| formula | space group | system | method | remark | result |
|---|---|---|---|---|---|
| Ru2NiAl3 | P4/mmm, no. 123 | (110) facet, 6.3 Å thick film | r2SCAN meta-GGA | - | average nearest-neighbour interatomic distance 2.505 Å; vertical distance between the film's topmost and bottommost nuclei 4.201 Å; minimum nearest-neighbour distance 2.421 Å |
| ZrCrB | P4/nmm, no. 129 | (001) facet, 20.1 Å thick film | r2SCAN meta-GGA | - | average nearest-neighbour interatomic distance 2.341 Å; vertical distance between the film's topmost and bottommost nuclei 18.24 Å; minimum nearest-neighbour distance 2.224 Å |
| Cd3ZnS4 | R3m, no. 160 | (11-20) facet, 10.1 Å thick film | HSE06 hybrid DFT | - | average nearest-neighbour interatomic distance 2.430 Å; vertical distance between the film's topmost and bottommost nuclei 8.642 Å; minimum nearest-neighbour distance 2.265 Å |
| TaAlSi | - | (0001)-oriented slab, thickness of about 11 Å, with substitution of the outermost Al by Ga | GGA-PBEsol | - | average nearest-neighbour interatomic distance 2.611 Å; geometric thickness (center to center of the outermost atoms) 9.051 Å; substituent–host nearest-neighbor distance in the film 2.683 Å |
| Hf2Zr3Se7Te3 | Cm, no. 8 | isolated sheet, 1-layer-thick film | r²SCAN+D3(BJ) | - | average nearest-neighbour interatomic distance 2.714 Å; geometric thickness (center to center of the outermost atoms) 3.793 Å; lattice parameter a 3.849 Å; cell length b 33.24 Å |
| CaPtP | Pmc21, no. 26 | (110) facet, 7.7 Å thick film | r2SCAN meta-GGA | - | average nearest-neighbour interatomic distance 2.450 Å; vertical distance between the film's topmost and bottommost nuclei 6.359 Å; minimum nearest-neighbour distance 2.219 Å |
| MgYNi2Si2 | P-3m1, no. 164 | (11-20) facet, 8.1 Å thick film | r2SCAN meta-GGA | - | average nearest-neighbour interatomic distance 2.443 Å; vertical distance between the film's topmost and bottommost nuclei 6.612 Å; minimum nearest-neighbour distance 2.270 Å |
| Pd7InGe2 | I4/mmm, no. 139 | (100) facet, 6.0 Å thick film | r2SCAN meta-GGA | - | average nearest-neighbour interatomic distance 2.541 Å; vertical distance between the film's topmost and bottommost nuclei 4.142 Å; minimum nearest-neighbour distance 2.461 Å |
| NbMoAl6 | C2/m, no. 12 | (010) facet, 3.9 Å thick film | r2SCAN meta-GGA | - | average nearest-neighbour interatomic distance 2.600 Å; vertical distance between the film's topmost and bottommost nuclei 1.981 Å; minimum nearest-neighbour distance 2.537 Å |
| YbIr | - | (110)-oriented slab, thickness of about 12 Å, with substitution of the outermost Ir by Pd | GGA-PBEsol | doubtful | average nearest-neighbour interatomic distance 2.773 Å; geometric thickness (center to center of the outermost atoms) 9.368 Å; substituent–host nearest-neighbor distance in the film 2.711 Å |
| Ru4NiSi5 | C2/m, no. 12 | (100) facet, 11.7 Å thick film | r2SCAN meta-GGA | - | average nearest-neighbour interatomic distance 2.363 Å; vertical distance between the film's topmost and bottommost nuclei 10.39 Å; minimum nearest-neighbour distance 2.294 Å |
| Fe3B2 | P4/mbm, no. 127 | (101) facet, 6.3 Å thick film | GGA-PBEsol | - | average nearest-neighbour interatomic distance 1.968 Å; vertical distance between the film's topmost and bottommost nuclei 5.529 Å; minimum nearest-neighbour distance 1.776 Å |
| Pt3Sn2SeS9 | Cm, no. 8 | isolated sheet, 1-layer-thick film | r²SCAN+D3(BJ) | - | average nearest-neighbour interatomic distance 2.421 Å; geometric thickness (center to center of the outermost atoms) 3.105 Å; lattice parameter a 3.596 Å; cell length b 30.98 Å |
| CoPt2Cu | - | (110)-oriented slab, thickness of about 8 Å, with substitution of the outermost Co by Rh | GGA-PBEsol | - | average nearest-neighbour interatomic distance 2.583 Å; geometric thickness (center to center of the outermost atoms) 5.751 Å; substituent–host nearest-neighbor distance in the film 2.612 Å |
| Rh5Pt2 | I4/mmm, no. 139 | (100) facet, 6.7 Å thick film | r2SCAN meta-GGA | - | average nearest-neighbour interatomic distance 2.588 Å; vertical distance between the film's topmost and bottommost nuclei 5.209 Å; minimum nearest-neighbour distance 2.561 Å |
| strontium lanthanum gallate | I4mm, no. 107 | (100) facet, 5.8 Å thick film | HSE06 hybrid DFT | - | average nearest-neighbour interatomic distance 2.063 Å; vertical distance between the film's topmost and bottommost nuclei 4.160 Å; minimum nearest-neighbour distance 1.888 Å |
| Mg3PtAl3Ge2 | P-62m, no. 189 | (10-10) facet, 17.5 Å thick film | r2SCAN meta-GGA | - | average nearest-neighbour interatomic distance 2.618 Å; vertical distance between the film's topmost and bottommost nuclei 16.08 Å; minimum nearest-neighbour distance 2.515 Å |
| Co2ZnSn4 | R-3m | (10-11) surface, 10.8 Å film | r2SCAN meta-GGA | - | average nearest-neighbour interatomic distance 2.540 Å; vertical distance between the film's topmost and bottommost nuclei 9.685 Å; minimum nearest-neighbour distance 2.458 Å |
| Ba3Au | - | (11-20)-oriented slab, thickness of about 14 Å, with substitution of the outermost Au by Cu | GGA-PBEsol | - | average nearest-neighbour interatomic distance 3.443 Å; geometric thickness (center to center of the outermost atoms) 11.51 Å; substituent–host nearest-neighbor distance in the film 3.112 Å |
| Nb2RuCo3 | P63/mmc, no. 194 | (10-10) facet, 4.1 Å thick film | r2SCAN meta-GGA | - | average nearest-neighbour interatomic distance 2.404 Å; vertical distance between the film's topmost and bottommost nuclei 2.834 Å; minimum nearest-neighbour distance 2.224 Å |
| In5As2Sb3 | C2/m, no. 12 | (110) facet, 7.8 Å thick film | GGA-PBEsol | doubtful: the cells may differ in a second way, such as a distortion that only some of them made, so their differences needn't come from the stated change | average nearest-neighbour interatomic distance 2.757 Å |
| Sc4Rh2Ga | R-3m, no. 166 | (0001) facet, 14.5 Å thick film | r2SCAN meta-GGA | - | average nearest-neighbour interatomic distance 2.742 Å; vertical distance between the film's topmost and bottommost nuclei 12.95 Å; minimum nearest-neighbour distance 2.723 Å |
| Hf5NbRh4 | P4/mmm, no. 123 | (110) facet, 9.3 Å thick film | r2SCAN meta-GGA | - | average nearest-neighbour interatomic distance 2.716 Å; vertical distance between the film's topmost and bottommost nuclei 7.086 Å; minimum nearest-neighbour distance 2.612 Å |
| Rh5Ni | P4/mmm, no. 123 | (110) facet, 3.8 Å thick film | r2SCAN meta-GGA | - | average nearest-neighbour interatomic distance 2.504 Å; vertical distance between the film's topmost and bottommost nuclei 1.770 Å; minimum nearest-neighbour distance 2.439 Å |